Relaxed structures from a DFT study of an O vacancy holding one H in amorphous Sn-Zn oxide (Sn:Zn = 1:1)

They can include metastable forms and reference structures, such as a clean host or a free molecule. Learned potentials proposed many of the starting structures, and made any amorphous part.

A periodic cell (HO92Sn31Zn31, charge -1), relaxed in HSE06:
155
Lattice="12.3863 0 0 0 12.3863 0 0 0 12.3863" pbc="T T T"
Zn 10.287 1.582 0.007
O 3.676 9.973 0.024
O 6.683 1.179 0.191
O 1.733 11.449 0.424
Zn 3.058 0.914 0.543
Zn 0.164 0.182 0.563
O 1.832 4.926 0.611
Sn 7.99 7.685 0.597
O 8.828 5.872 0.736
O 9.039 0.302 0.848
Zn 1.78 7.199 0.795
O 8.433 9.763 0.781
Zn 7.522 4.407 0.86
O 6.027 8.511 0.885
O 6.113 5.776 1.013
Sn 0.779 3.247 1.225
Zn 3.567 3.999 1.269
O 10.786 8.2 1.389
O 11.748 1.85 1.497
Sn 10.314 10.198 1.461
O 11.16 4.881 1.75
Sn 4.724 7.152 1.79
O 2.713 2.363 1.914
Sn 3.064 10.409 1.888
O 3.984 12.145 1.905
Sn 7.693 1.329 2.027
O 3.04 8.343 1.982
O 6.885 11.543 2.017
O 11.511 11.649 1.973
O 8.196 3.241 2.184
O 3.815 5.471 2.474
O 0.948 6.868 2.506
Zn 6.741 9.551 2.481
O 7.804 7.897 2.712
Sn 11.362 6.73 2.761
Zn 9.768 4.117 2.901
Zn 10.905 0.77 3.042
O 6.056 1.554 3.161
O 1.065 3.803 3.215
O 9.605 10.052 3.335
O 1.702 10.541 3.304
Zn 2.003 5.521 3.442
O 4.924 10.043 3.351
Sn 5.315 12.079 3.401
O 8.937 0.764 3.546
O 9.623 6.002 3.729
O 5.276 7.372 3.689
Zn 1.517 8.562 3.658
Zn 2.882 2.089 3.852
O 10.703 2.65 3.942
O 11.963 8.357 4.027
Zn 8.419 11.342 4.081
Zn 4.775 5.414 4.282
O 3.802 0.322 4.596
O 12.038 5.528 4.559
Sn 7.943 7.084 4.587
Zn 1.097 11.842 4.585
O 4.182 3.351 4.713
Sn 12.316 3.445 4.828
O 6.701 11.641 4.808
O 1.078 1.609 4.868
Zn 9.05 2.155 4.936
Zn 5.844 2.409 4.941
Sn 10.773 9.622 4.946
O 11.482 11.679 4.86
O 2.864 8.477 4.995
O 2.958 5.644 5.126
Sn 4.83 8.797 5.072
O 6.504 5.681 5.183
O 7.543 3.125 5.49
O 9.746 7.975 5.496
O 6.9 8.626 5.479
Sn 10.647 6.078 5.872
O 9.219 10.698 5.911
O 10.791 3.886 6.243
O 8.744 5.929 6.227
Zn 2.579 7.245 6.43
O 4.591 10.375 6.393
Zn 7.305 0.009 6.508
Sn 3.286 4.181 6.521
O 1.717 11.876 6.532
O 5.719 1.102 6.643
O 1.119 3.569 6.598
Sn 3.977 12.319 6.563
O 9.202 1.06 6.661
Sn 10.637 11.934 6.731
Sn 7.356 4.673 6.788
Zn 7.83 9.578 6.895
O 11.598 9.996 6.887
Sn 1.285 1.467 7.01
O 3.217 1.73 7.033
O 4.5 7.852 7.035
O 11.696 1.233 7.129
H 5.922 3.911 7.527
O 11.739 6.379 7.451
Sn 10.282 2.626 7.738
O 2.215 5.824 7.651
O 2.018 8.929 7.764
Zn 0.983 10.571 7.83
O 7.464 11.234 8.015
O 8.612 3.728 8.116
Zn 5.833 2.232 8.165
Sn 3.953 9.536 8.213
Sn 0.55 4.983 8.317
O 7.178 6.082 8.415
Zn 5.447 6.926 8.438
Zn 10.349 9.463 8.458
O 3.811 11.6 8.482
O 8.556 8.676 8.644
O 10.357 11.483 8.671
Zn 0.776 7.898 8.825
O 11.724 3.441 8.92
O 1.405 1.237 9.049
Zn 8.626 0.173 9.211
Zn 3.512 4.211 9.246
O 5.619 8.822 9.298
O 9.659 1.824 9.48
O 4.461 2.518 9.458
Zn 3.268 0.817 9.592
O 11.558 8.641 9.639
Zn 7.27 10.16 9.636
O 4.647 5.675 9.697
Sn 8.38 6.968 9.749
O 7.009 1.872 9.761
O 1.693 3.905 9.798
O 0.659 6.31 9.787
O 0.884 10.912 9.819
Sn 8.447 3.35 10.127
O 3.286 9.162 10.113
O 9.369 5.268 10.295
Sn 0.436 2.348 10.419
Zn 11.4 11.446 10.356
O 8.509 11.407 10.705
O 6.853 7.127 11.137
O 11.635 0.812 11.194
Sn 5.519 2.172 11.205
O 4.134 0.743 11.342
O 6.889 4.037 11.273
Zn 1.055 5.285 11.285
O 9.307 7.898 11.326
Sn 4.976 8.861 11.348
Sn 1.954 10.134 11.278
O 6.201 10.43 11.306
Sn 5.444 5.543 11.479
Sn 11.356 8.276 11.579
O 12.035 3.756 11.762
O 9.357 3.231 11.966
O 4.525 3.767 12.033
O 11.745 6.411 12.037
O 1.01 8.527 11.987
O 11.1 10.241 11.964
O 1.494 1.956 12.103
O 4.144 7.074 12.109
Sn 10.407 4.991 12.162
Sn 7.502 11.529 12.374

A periodic cell (HO92Sn31Zn31, charge +1), relaxed in r2SCAN:
155
Lattice="12.3863 0 0 0 12.3863 0 0 0 12.3863" pbc="T T T"
Zn 10.273 1.622 0.028
O 6.704 1.212 0.21
O 1.701 11.419 0.42
Sn 8.029 7.726 0.54
Zn 0.161 0.209 0.567
Zn 3.042 0.919 0.552
O 1.841 4.966 0.558
O 8.835 5.89 0.729
Zn 1.975 7.165 0.735
Zn 7.561 4.385 0.849
O 8.457 9.82 0.775
O 9.069 0.32 0.878
O 6.046 8.523 0.886
O 6.124 5.742 1.069
Sn 0.753 3.281 1.171
Zn 3.554 4.055 1.313
O 10.819 8.197 1.327
O 11.72 1.873 1.509
Sn 10.344 10.222 1.472
O 11.205 4.934 1.693
Sn 3.027 10.412 1.842
O 2.706 2.381 1.862
Sn 4.828 7.159 1.876
O 3.965 12.14 1.932
O 3.146 8.35 2.024
O 6.891 11.604 2.013
O 11.544 11.666 2.016
Sn 7.698 1.344 2.06
O 8.191 3.274 2.245
O 1.009 6.923 2.439
Zn 6.808 9.66 2.382
O 3.796 5.522 2.561
O 7.853 8.015 2.628
Sn 11.431 6.77 2.74
Zn 9.788 4.182 2.832
Zn 10.874 0.805 3.031
O 6.024 1.568 3.162
O 1.063 3.817 3.173
O 1.733 10.528 3.34
Zn 1.934 5.551 3.437
O 5.045 9.994 3.362
O 9.636 10 3.378
Sn 5.32 12.068 3.419
O 8.93 0.771 3.601
O 9.667 6.122 3.645
Zn 1.583 8.553 3.648
Zn 2.775 1.96 3.742
O 5.568 7.185 3.838
O 10.642 2.695 3.916
O 12.024 8.376 4.028
Zn 8.446 11.326 4.115
Zn 4.647 5.52 4.376
O 11.995 5.539 4.527
Sn 8.144 7.352 4.467
Zn 1.103 11.873 4.547
O 3.771 0.303 4.601
O 4.034 3.252 4.554
O 1.05 1.59 4.83
Sn 12.279 3.465 4.762
O 6.722 11.663 4.837
Zn 8.965 2.257 4.921
Zn 5.785 2.452 4.882
O 3.024 8.352 4.869
O 11.511 11.695 4.879
Sn 10.867 9.641 4.99
Sn 4.94 8.819 5.081
O 2.709 5.634 5.222
O 7.424 3.213 5.481
O 6.988 8.674 5.512
O 9.819 7.951 5.615
O 8.402 5.853 5.847
Sn 10.562 6.004 5.877
O 9.249 10.68 5.927
O 10.671 3.941 6.196
O 5.268 5.006 6.165
Sn 3.348 4.001 6.276
Zn 2.679 7.234 6.41
O 4.598 10.391 6.4
Zn 7.295 0.099 6.505
O 1.047 3.583 6.519
O 1.78 11.936 6.543
O 5.663 1.149 6.642
O 9.154 1.118 6.639
Sn 3.963 12.358 6.571
Sn 10.613 11.989 6.724
Sn 7.163 4.645 6.904
O 11.64 10.016 6.928
Sn 1.256 1.502 6.994
O 3.202 1.988 6.95
O 4.512 7.846 7.028
Zn 7.823 9.671 6.953
O 11.662 1.302 7.076
O 11.929 6.301 7.346
O 2.011 8.82 7.631
Sn 10.252 2.678 7.732
O 2.788 5.052 7.838
Zn 1.017 10.545 7.804
O 7.425 11.317 8.024
H 6.079 3.777 8.091
O 8.617 3.82 8.107
Zn 5.826 2.164 8.24
Sn 3.954 9.534 8.199
Sn 0.744 4.865 8.27
O 7.2 6.181 8.34
Zn 5.398 6.877 8.428
Zn 10.323 9.552 8.497
O 3.776 11.649 8.481
Zn 0.566 7.868 8.606
O 8.536 8.754 8.652
O 10.329 11.543 8.662
O 11.753 3.456 8.875
O 1.403 1.228 9.017
Zn 8.567 0.24 9.225
O 5.627 8.828 9.285
O 9.656 1.869 9.48
O 4.391 2.46 9.494
Zn 3.499 4.187 9.535
O 1.146 6.344 9.54
O 11.466 8.524 9.584
Zn 7.265 10.195 9.638
Zn 3.219 0.78 9.685
O 4.701 5.661 9.74
Sn 8.374 7.02 9.735
O 7.013 1.804 9.808
O 0.826 10.865 9.767
O 1.649 3.846 9.943
Sn 8.405 3.365 10.129
O 3.265 9.155 10.069
O 9.314 5.286 10.287
Sn 0.379 2.311 10.421
Zn 11.342 11.465 10.353
O 8.562 11.424 10.69
O 6.845 7.152 11.147
O 11.579 0.801 11.197
Sn 5.492 2.161 11.247
Zn 1.056 5.372 11.203
Sn 1.926 10.116 11.241
O 6.847 4.014 11.295
O 9.317 7.948 11.307
Sn 4.984 8.857 11.336
O 6.224 10.44 11.309
O 4.139 0.682 11.39
Sn 5.439 5.551 11.539
Sn 11.385 8.295 11.573
O 11.755 6.368 11.724
O 11.993 3.726 11.762
O 9.305 3.251 11.992
O 4.453 3.776 12.037
O 1.037 8.488 11.997
O 11.145 10.269 11.953
O 1.445 1.876 12.107
Sn 10.398 5.004 12.119
O 4.12 7.068 12.178
Sn 7.53 11.583 12.349
O 3.666 9.973 12.37

A periodic cell (HO92Sn31Zn31, charge +1), relaxed in HSE06:
155
Lattice="12.3863 0 0 0 12.3863 0 0 0 12.3863" pbc="T T T"
O 6.677 1.211 0.214
O 1.694 11.405 0.421
Sn 8.022 7.735 0.541
Zn 0.153 0.204 0.556
Zn 3.055 0.918 0.552
O 1.825 4.963 0.556
O 8.825 5.907 0.712
Zn 7.552 4.405 0.839
Zn 1.951 7.177 0.763
O 8.472 9.82 0.792
O 9.042 0.366 0.868
O 6.055 8.51 0.89
O 6.104 5.746 1.062
Sn 0.763 3.272 1.155
Zn 3.551 4.058 1.293
O 10.848 8.195 1.342
O 11.719 1.886 1.478
Sn 10.353 10.192 1.489
O 11.183 4.97 1.684
Sn 3.014 10.416 1.839
O 2.696 2.384 1.856
Sn 4.821 7.162 1.869
O 3.965 12.123 1.946
Sn 7.679 1.359 2.05
O 3.15 8.36 2.016
O 6.892 11.6 2.008
O 11.503 11.677 2
O 8.182 3.278 2.224
Zn 6.798 9.649 2.386
O 3.793 5.528 2.544
O 1.006 6.923 2.469
O 7.849 8.001 2.64
Zn 9.782 4.194 2.821
Sn 11.435 6.77 2.757
Zn 10.829 0.849 2.959
O 6.026 1.552 3.166
O 1.032 3.811 3.154
O 1.727 10.53 3.328
Zn 1.941 5.525 3.426
O 5.055 9.997 3.38
O 9.653 9.987 3.395
Sn 5.33 12.057 3.42
O 8.917 0.789 3.583
O 9.676 6.141 3.648
Zn 2.78 1.954 3.741
Zn 1.582 8.561 3.664
O 5.524 7.208 3.821
O 10.638 2.711 3.904
O 12.018 8.371 4.045
Zn 8.48 11.344 4.12
Zn 4.643 5.537 4.375
O 11.976 5.516 4.531
Sn 8.184 7.37 4.474
O 3.792 0.295 4.604
O 4.031 3.247 4.553
Zn 1.087 11.863 4.559
O 1.041 1.592 4.827
Sn 12.275 3.454 4.752
O 6.738 11.659 4.822
Zn 8.973 2.251 4.933
Zn 5.787 2.449 4.885
O 3.027 8.369 4.885
O 11.515 11.654 4.915
Sn 10.872 9.63 5.014
Sn 4.941 8.824 5.081
O 2.717 5.625 5.219
O 7.427 3.213 5.489
O 6.989 8.649 5.51
O 9.836 7.934 5.629
O 8.411 5.85 5.835
Sn 10.558 5.975 5.88
O 9.259 10.666 5.941
O 10.662 3.913 6.191
O 5.274 4.98 6.156
Sn 3.354 3.995 6.264
Zn 2.704 7.235 6.41
O 4.598 10.389 6.404
Zn 7.278 0.068 6.51
O 1.03 3.572 6.507
O 1.784 11.947 6.544
O 9.168 1.105 6.644
Sn 3.958 12.356 6.566
O 5.657 1.135 6.652
Sn 10.613 11.975 6.739
O 3.192 1.988 6.929
Sn 7.175 4.647 6.899
O 11.639 10.001 6.946
Sn 1.252 1.506 6.988
O 4.523 7.859 7.038
Zn 7.828 9.648 6.962
O 11.665 1.279 7.089
O 11.909 6.258 7.344
Sn 10.257 2.665 7.734
O 2.025 8.825 7.654
O 2.774 5.019 7.822
Zn 1.026 10.545 7.809
O 7.437 11.302 8.031
H 6.095 3.799 8.093
O 8.626 3.818 8.101
Zn 5.839 2.168 8.239
Sn 3.957 9.537 8.201
Sn 0.739 4.843 8.257
O 7.216 6.184 8.334
Zn 5.416 6.888 8.442
Zn 10.326 9.535 8.503
O 3.776 11.647 8.464
Zn 0.573 7.857 8.626
O 8.54 8.735 8.669
O 10.336 11.533 8.67
O 11.762 3.436 8.866
O 1.407 1.247 9.007
Zn 8.589 0.232 9.236
O 5.616 8.84 9.303
O 9.642 1.884 9.474
O 4.403 2.472 9.489
Zn 3.499 4.193 9.528
O 1.137 6.314 9.518
O 11.492 8.551 9.606
Zn 3.231 0.792 9.668
O 4.701 5.669 9.747
Sn 8.368 7.017 9.749
Zn 7.258 10.203 9.655
O 7.014 1.833 9.82
O 0.853 10.873 9.784
O 1.644 3.841 9.936
Sn 8.403 3.385 10.117
O 3.276 9.186 10.075
O 9.314 5.299 10.279
Sn 0.388 2.313 10.418
Zn 11.376 11.457 10.356
O 8.533 11.436 10.709
O 6.855 7.149 11.149
O 11.585 0.811 11.179
Sn 5.498 2.174 11.239
Zn 1.026 5.354 11.194
O 6.854 4.035 11.283
O 9.315 7.949 11.317
Sn 4.973 8.872 11.344
Sn 1.925 10.103 11.251
O 6.229 10.428 11.342
O 4.141 0.714 11.384
Sn 5.447 5.563 11.534
Sn 11.377 8.297 11.58
O 11.736 6.375 11.707
O 11.992 3.732 11.76
O 9.312 3.276 11.965
O 4.478 3.785 12.031
O 1.032 8.482 11.99
O 11.141 10.257 11.969
O 1.44 1.877 12.102
Sn 10.392 5.017 12.118
O 4.145 7.09 12.165
Zn 10.264 1.636 12.378
O 3.656 9.975 12.377
Sn 7.526 11.588 12.37

A periodic cell (HO92Sn31Zn31, charge +1), relaxed in r2SCAN:
155
Lattice="12.3863 0 0 0 12.3863 0 0 0 12.3863" pbc="T T T"
Zn 10.285 1.697 0.079
O 6.664 1.251 0.273
O 1.691 11.484 0.433
Zn 3.011 0.985 0.55
O 1.805 5.095 0.532
Zn 0.138 0.234 0.62
Sn 8.018 7.808 0.584
O 8.836 5.967 0.761
Zn 1.78 7.199 0.793
O 8.481 9.876 0.828
O 9.066 0.398 0.898
Zn 7.569 4.465 0.913
O 6.013 8.618 0.865
Zn 3.49 4.124 1.128
O 6.045 5.763 1.102
Sn 0.718 3.376 1.217
O 10.878 8.233 1.361
Sn 10.368 10.234 1.533
O 11.743 1.917 1.571
O 11.184 5.008 1.74
Sn 4.703 7.255 1.76
O 2.71 2.497 1.886
O 3.014 8.382 1.932
Sn 3.031 10.449 1.86
O 3.895 12.232 1.928
O 6.86 11.614 1.995
Sn 7.695 1.388 2.081
O 11.535 11.705 2.054
O 8.195 3.304 2.257
Zn 6.77 9.678 2.432
O 3.703 5.543 2.457
O 0.93 6.987 2.541
O 7.838 8.033 2.611
Sn 11.349 6.838 2.833
Zn 9.757 4.223 2.899
Zn 10.904 0.824 3.126
O 6.05 1.551 3.247
O 1.016 3.957 3.194
O 4.868 10.035 3.275
O 1.678 10.544 3.313
O 9.636 10.018 3.425
Sn 5.29 12.074 3.363
Zn 1.969 5.657 3.482
O 8.927 0.782 3.603
Zn 2.84 1.932 3.696
O 9.598 6.173 3.724
O 5.383 7.33 3.654
Zn 1.466 8.614 3.684
Zn 4.966 5.056 3.805
O 10.625 2.762 3.984
O 11.903 8.42 4.146
Zn 8.461 11.364 4.121
Sn 7.62 6.841 4.195
O 6.711 5.122 4.379
O 3.712 0.319 4.541
O 4.219 3.308 4.569
O 11.947 5.639 4.605
Zn 1.014 11.736 4.611
O 6.655 11.388 4.721
Sn 12.243 3.583 4.808
O 2.948 8.408 4.864
O 11.471 11.866 4.868
O 1.122 1.907 4.965
Zn 8.994 2.171 4.982
Sn 4.898 8.8 5.029
Zn 5.899 2.267 5.058
Sn 10.713 9.669 5.119
O 2.6 5.627 5.325
O 6.93 8.339 5.45
O 7.502 2.991 5.717
O 8.521 5.986 6.043
Sn 10.544 6.138 5.97
O 9.172 10.856 5.993
Sn 3.087 3.85 6.093
O 9.945 8.091 6.143
O 10.808 4.047 6.334
Zn 2.651 7.29 6.381
O 4.612 10.373 6.373
Zn 7.093 11.701 6.522
O 1.732 11.955 6.506
Sn 3.889 12.327 6.507
O 5.659 0.926 6.554
O 9.252 1.239 6.733
O 1.136 3.728 6.782
Sn 7.107 4.663 6.78
Sn 10.603 12.11 6.751
O 3.182 1.936 6.891
O 11.667 10.205 6.922
O 4.482 7.815 7.04
Zn 8.08 8.049 6.993
Sn 1.248 1.508 7.08
O 11.7 1.39 7.196
O 11.932 6.391 7.446
H 4.765 4.801 7.593
O 1.996 8.877 7.627
O 3.783 4.752 7.675
Sn 10.188 2.756 7.777
Zn 1.007 10.603 7.873
O 8.528 3.901 8.184
Sn 3.937 9.533 8.186
O 7.397 6.594 8.305
Zn 6.102 1.345 8.378
Sn 0.554 4.913 8.367
Zn 10.364 9.634 8.441
O 3.716 11.646 8.43
O 7.144 11.89 8.367
Zn 5.501 6.983 8.491
Zn 0.578 7.909 8.628
O 8.573 8.918 8.745
O 10.329 11.618 8.69
O 11.679 3.52 9.016
O 1.456 1.26 9.087
Zn 8.686 0.353 9.338
O 5.624 8.905 9.273
O 4.628 2.341 9.358
O 1.417 6.369 9.398
O 9.719 1.982 9.575
Zn 3.654 4.052 9.588
O 11.446 8.529 9.573
Zn 7.329 10.328 9.552
Zn 3.298 0.804 9.664
O 4.869 5.633 9.699
O 1.725 3.886 9.833
O 0.775 10.903 9.805
Sn 8.477 7.157 9.861
O 7.131 1.875 9.964
O 3.267 9.241 10.075
Sn 8.446 3.468 10.197
O 9.367 5.383 10.341
Zn 11.242 11.524 10.425
Sn 0.403 2.356 10.466
O 8.697 11.46 10.759
Zn 1.152 5.441 11.134
Sn 5.54 2.201 11.247
O 6.909 7.226 11.204
O 11.611 0.856 11.263
Sn 5.008 8.982 11.323
Sn 1.936 10.2 11.252
O 6.285 10.531 11.254
O 4.131 0.77 11.402
O 6.881 4.082 11.39
O 9.379 8.045 11.414
Sn 5.498 5.63 11.53
O 11.816 6.422 11.641
Sn 11.423 8.369 11.581
O 4.387 3.844 11.847
O 12.041 3.811 11.787
O 1.057 8.539 11.961
O 11.188 10.32 12.016
O 1.483 2.016 12.139
O 9.358 3.345 12.051
O 4.166 7.149 12.073
Sn 10.435 5.095 12.165
O 3.69 10.083 12.371
Sn 7.577 11.62 12.363

A periodic cell (HO92Sn31Zn31, charge +1), relaxed in HSE06:
155
Lattice="12.3863 0 0 0 12.3863 0 0 0 12.3863" pbc="T T T"
O 3.654 10.059 0.012
Zn 10.285 1.694 0.057
O 6.665 1.252 0.236
O 1.643 11.402 0.461
Zn 0.127 0.217 0.624
Zn 3.056 1.007 0.593
O 1.807 5.108 0.602
Sn 7.996 7.831 0.554
O 8.776 5.983 0.685
O 9.032 0.403 0.844
Zn 7.533 4.468 0.822
Zn 1.749 7.237 0.845
O 5.989 8.606 0.843
O 8.486 9.892 0.779
O 5.997 5.754 1.092
Sn 0.718 3.347 1.222
Zn 3.488 4.141 1.171
O 10.866 8.234 1.324
Sn 10.363 10.218 1.481
O 11.722 1.911 1.573
O 11.068 5.087 1.725
Sn 4.694 7.246 1.757
O 2.704 2.52 1.935
O 3.014 8.372 1.948
Sn 2.967 10.434 1.884
O 6.83 11.614 1.941
Sn 7.672 1.394 2.037
O 11.49 11.682 2.021
O 3.84 12.202 1.97
O 8.12 3.313 2.181
Zn 6.711 9.697 2.382
O 3.726 5.551 2.522
O 0.878 6.999 2.565
O 7.822 8.095 2.565
Sn 11.285 6.839 2.815
Zn 9.6 4.335 2.89
Zn 10.922 0.88 3.094
O 0.879 4.045 3.094
O 6.041 1.521 3.229
O 4.84 10.034 3.292
Sn 5.301 12.05 3.345
O 9.696 10.024 3.418
O 1.648 10.481 3.377
O 8.921 0.814 3.535
Zn 1.963 5.655 3.452
O 5.421 7.369 3.63
Zn 2.985 1.931 3.702
O 9.498 6.267 3.657
Zn 1.424 8.569 3.731
Zn 5.037 4.977 3.792
O 10.524 2.939 3.954
Sn 7.583 6.894 4.126
Zn 8.519 11.401 4.075
O 11.826 8.338 4.161
O 6.774 5.155 4.368
O 3.779 0.334 4.554
O 4.247 3.336 4.617
O 11.815 5.672 4.615
Sn 12.174 3.66 4.718
O 6.702 11.348 4.665
Zn 0.843 11.534 4.732
O 11.651 0.244 4.817
O 2.963 8.305 4.846
Zn 9.022 2.15 4.967
Sn 4.88 8.794 5.024
Zn 5.886 2.228 5.066
O 1.388 2.447 5.148
Sn 10.607 9.502 5.141
O 2.326 5.544 5.365
O 6.94 8.316 5.457
O 7.509 2.951 5.675
O 9.319 10.9 5.907
Sn 2.939 3.784 6.051
O 8.607 5.973 6.09
Sn 10.592 6.112 6.122
O 11.985 10.458 6.321
O 10.983 4.023 6.423
Zn 2.676 7.195 6.365
O 10.021 8.094 6.41
O 4.595 10.357 6.359
Zn 7.019 11.667 6.478
O 1.758 12.062 6.538
Sn 3.874 12.332 6.516
O 5.674 0.875 6.558
Sn 10.755 12.179 6.592
O 9.384 1.266 6.705
Sn 7.177 4.614 6.751
O 3.252 1.897 6.944
O 4.46 7.808 7.038
Zn 8.02 7.901 7.024
Sn 1.318 1.589 7.245
O 1.302 3.692 7.255
O 11.798 1.349 7.418
H 4.876 4.651 7.394
O 3.904 4.704 7.513
O 11.966 6.372 7.548
O 1.997 8.907 7.623
Sn 10.286 2.724 7.823
Zn 1.037 10.638 7.824
O 8.618 3.865 8.157
Sn 3.923 9.518 8.189
O 7.322 6.509 8.342
O 7.19 11.846 8.309
Zn 6.113 1.342 8.369
O 3.752 11.613 8.429
Zn 5.424 6.915 8.49
O 10.485 11.483 8.52
Sn 0.531 4.928 8.556
Zn 10.186 9.591 8.563
Zn 0.628 7.926 8.669
O 8.453 8.833 8.772
Zn 8.76 0.263 9.224
O 1.532 1.279 9.222
O 11.651 3.535 9.177
O 5.574 8.878 9.286
O 4.628 2.335 9.374
Zn 3.624 4.032 9.421
O 1.46 6.402 9.465
O 11.465 8.584 9.544
Zn 7.237 10.308 9.538
O 9.696 1.911 9.553
Zn 3.359 0.75 9.705
O 4.75 5.624 9.725
O 0.832 10.892 9.779
O 7.117 1.878 9.946
Sn 8.389 7.087 9.889
O 1.741 3.926 10.016
O 3.253 9.248 10.087
Sn 8.449 3.431 10.156
O 9.343 5.362 10.32
Zn 11.357 11.529 10.345
Sn 0.442 2.369 10.546
O 8.66 11.418 10.678
O 11.629 0.85 11.245
Sn 5.546 2.228 11.236
Zn 1.213 5.5 11.218
O 6.854 7.207 11.214
O 6.868 4.107 11.304
Sn 4.969 8.981 11.334
Sn 1.914 10.161 11.27
O 6.251 10.525 11.264
O 4.161 0.792 11.445
O 9.345 8.032 11.373
Sn 5.438 5.611 11.526
Sn 11.389 8.348 11.547
O 11.772 6.4 11.564
O 4.438 3.82 11.942
O 12.031 3.787 11.88
O 1.021 8.503 11.938
O 9.355 3.341 11.996
O 11.171 10.296 11.954
O 4.146 7.151 12.084
O 1.467 1.958 12.226
Sn 10.409 5.09 12.152
Sn 7.58 11.631 12.308

A periodic cell (HO92Sn31Zn31, charge +1), relaxed in r2SCAN:
155
Lattice="12.3863 0 0 0 12.3863 0 0 0 12.3863" pbc="T T T"
O 3.681 10.061 0.002
O 6.687 1.279 0.149
Zn 10.258 1.682 0.082
O 1.666 11.456 0.422
Zn 3.04 0.981 0.511
Zn 0.127 0.227 0.624
O 1.765 5.037 0.593
Sn 7.973 7.783 0.606
O 8.797 5.942 0.772
Zn 1.738 7.187 0.818
O 9.031 0.386 0.911
Zn 7.527 4.441 0.915
O 5.991 8.617 0.87
O 8.432 9.871 0.859
Zn 3.515 4.101 1.117
O 6.068 5.793 1.062
Sn 0.724 3.319 1.226
O 10.835 8.236 1.392
O 11.706 1.91 1.583
Sn 10.329 10.231 1.551
Sn 4.683 7.236 1.745
O 11.155 4.963 1.772
O 2.718 2.479 1.866
O 2.987 8.358 1.94
Sn 2.985 10.432 1.871
O 6.787 11.642 1.946
O 3.854 12.222 1.906
Sn 7.642 1.374 2.057
O 11.497 11.713 2.06
O 8.136 3.294 2.285
O 3.716 5.53 2.414
Zn 6.766 9.694 2.456
O 0.905 6.969 2.563
O 7.782 8.005 2.634
Sn 11.319 6.814 2.838
Zn 9.725 4.2 2.908
Zn 10.838 0.814 3.13
O 6.004 1.539 3.224
O 1.037 3.865 3.234
O 4.8 10.022 3.256
O 1.638 10.554 3.334
Zn 1.95 5.592 3.412
O 9.607 10.01 3.442
Sn 5.237 12.062 3.352
O 8.848 0.801 3.634
Zn 2.788 1.977 3.721
O 9.55 6.139 3.704
O 5.336 7.321 3.662
Zn 1.446 8.615 3.732
O 10.558 2.718 4.008
Zn 4.735 5.275 4.077
Sn 7.601 6.799 4.219
O 11.883 8.392 4.159
Zn 8.474 11.38 4.183
Zn 0.977 11.896 4.528
O 3.706 0.314 4.561
O 4.136 3.283 4.647
O 6.571 5.139 4.559
O 11.92 5.593 4.567
O 6.63 11.264 4.632
O 1.036 1.651 4.841
Sn 12.212 3.517 4.795
O 2.907 8.442 4.948
O 11.403 11.821 4.888
Zn 8.915 2.188 5.023
Zn 5.784 2.269 5.016
Sn 4.869 8.803 5.025
O 2.908 5.636 5.146
Sn 10.719 9.664 5.127
O 6.914 8.316 5.46
O 7.372 2.851 5.924
O 8.529 5.952 6.035
Sn 10.584 6.12 5.991
O 9.156 10.804 6.014
Sn 3.145 3.951 6.24
O 9.969 8.06 6.166
O 10.738 4.04 6.283
Zn 2.688 7.201 6.422
O 4.731 10.395 6.415
O 5.669 0.877 6.511
O 1.069 3.632 6.529
Zn 6.837 11.358 6.503
O 1.744 11.94 6.513
Sn 3.886 12.35 6.538
O 9.18 1.271 6.839
Sn 7.03 4.715 6.786
Sn 10.546 12.09 6.771
O 3.164 1.97 6.938
Sn 1.214 1.488 6.996
O 4.496 7.827 7.019
Zn 8.106 8.04 6.981
O 11.647 10.192 6.951
O 11.649 1.392 7.105
O 12.093 6.356 7.364
Zn 7.158 1.467 7.654
O 1.998 8.847 7.669
Sn 10.256 2.813 7.798
O 2.829 5.138 7.787
Zn 1.011 10.579 7.839
O 8.539 3.907 8.151
Sn 3.924 9.518 8.197
O 7.35 11.824 8.231
Sn 0.788 4.925 8.329
O 7.41 6.572 8.291
Zn 5.519 6.989 8.43
O 3.686 11.621 8.438
H 4.915 2.521 8.511
Zn 10.353 9.634 8.463
Zn 0.552 7.889 8.658
O 8.565 8.906 8.743
O 10.389 11.629 8.728
O 11.793 3.541 8.925
O 1.387 1.266 9.03
O 4.386 2.567 9.317
O 5.627 8.91 9.25
Zn 8.801 0.321 9.404
Zn 7.301 10.345 9.526
Zn 3.196 0.769 9.622
O 9.732 2.02 9.588
Zn 3.511 4.361 9.582
O 4.91 5.646 9.634
O 1.235 6.393 9.605
O 11.403 8.511 9.601
O 7.024 2.011 9.658
O 0.819 10.88 9.801
Sn 8.47 7.163 9.864
O 1.7 3.874 9.954
O 3.277 9.206 10.09
Sn 8.426 3.492 10.161
O 9.352 5.382 10.35
Zn 11.369 11.491 10.431
Sn 0.378 2.355 10.457
O 8.646 11.435 10.764
Sn 5.562 2.241 11.116
Zn 1.017 5.406 11.231
O 6.881 7.229 11.181
O 6.243 10.537 11.229
O 4.121 0.862 11.291
O 11.578 0.85 11.255
Sn 5.004 8.968 11.32
Sn 1.937 10.149 11.269
O 6.859 4.063 11.352
O 9.333 8.047 11.441
Sn 5.489 5.636 11.501
Sn 11.382 8.357 11.612
O 11.992 3.778 11.798
O 4.389 3.86 11.811
O 11.745 6.423 11.793
O 4.156 7.135 12.05
O 1.019 8.525 11.989
O 11.152 10.313 12.029
O 1.441 1.941 12.144
O 9.299 3.32 12.05
Sn 10.387 5.057 12.204
Sn 7.529 11.604 12.36
